Computed values

When Pb4Cd2Te3Se3 (C2) is calculated with DFT (PBEsol), the cell volume per atom is 28.8 Å3/atom.
When β-ZrSi (Cmcm) is calculated with HISS, the theoretical energy gap is 0.00 eV. In the lab, ZrSi (phase not stated) shows a band gap of 0 eV (metallic, no gap).
We ran GW (G0W0@r2SCAN) on Ga4AlIn5P4Sb6 (Cm) and found that its theoretical energy gap is 0.69 eV.
We ran DFT-LDA on La2ScGe2 (P4/mbm) and found that its average DOS within approximately ±0.2 eV of the Fermi level is 0.854 states/eV per atom.
We ran PET-OMat-S+D3(BJ) (machine-learned potential) on the (110) surface of VAlO3 (P21/m) (10.4 Å film) (remark: not the ground state) and found that its surface energy per unit area is 1.48 J/m^2.
We ran MACE-MPA-0 (machine-learned potential) on Fe2AlCd11 (Cm) and found that its heat of formation is 0.14 eV per atom.
We ran DFT (r2SCAN) on MnFe2Ni3 (C2/m) and found that its unit cell dimension a is 8.250 angstrom, its lattice parameter b is 2.581 angstrom, its unit-cell parameter c is 7.174 angstrom, its calculated density is 8.140 g/cc, its average distance from each atom to its closest neighbor is 2.500 angstrom and its angle β between the conventional lattice vectors a and c is 113.7 degrees.
We ran SCAN+rVV10 on Ba2Nb5O9 (P4/mmm) and found that its average DOS within approximately ±0.4 eV of the Fermi level is 0.172 states/eV per atom.